DFT results

Ag2HgSiO4 in I-42m / N12 / formation energy: -1.1 eV per atom